DFT results

Formula	Space group	System	Method	Remark	a-axis lattice thermal conductivity of a single 100 nm grain [W m⁻¹ K⁻¹]	Lattice thermal conductivity along the b axis within a single 100 nm grain [W m⁻¹ K⁻¹]	Grain-interior phonon thermal conductivity parallel to c at 100 nm grain size [W m⁻¹ K⁻¹]
Ba3CoTa2O9	P-3m1	at 600 K	r2SCAN+U	-	2.7	2.7	2.2
monoclinic Ba4YbRu3O12	Cm	T = 600 K	r2SCAN	-	1.1	1.1	1.2
hexagonal Mg3N2	P6_3/mmc	T = 600 K	r2SCAN	-	4.2	4.2	5.8
MgCdTe2	Pmn21	at 300 K	r2SCAN+rVV10	-	2.6	1.9	2.1
orthorhombic FeZr6Cl14	Cmce	T = 600 K	r2SCAN+rVV10	-	0.69	0.57	0.75
orthorhombic CdGeN2	Pna2_1	T = 300 K	r2SCAN	-	6.3	7.5	7.0
Mg2VO3	Immm	at 300 K	r2SCAN+U	-	22	18	16
NaSr3TaO6	R-3c	at 600 K	r2SCAN	-	1.9	1.9	2.0
rhombohedral CsEr6CI12	R-3	T = 600 K	r2SCAN+rVV10	-	0.25	0.25	0.31
double perovskite NaLa2RuO6	-	T = 600 K	r2SCAN	-	1.4	1.4	1.4
rhombohedral LuBiO2	R-3m	T = 300 K	r2SCAN	metallic, and in good metals electrons carry most of the heat; the lattice part leaves out scattering by electrons, so may be too high	5.9	5.9	5.1
RuSbAs	Pmn21	at 300 K	r2SCAN	-	17	12	13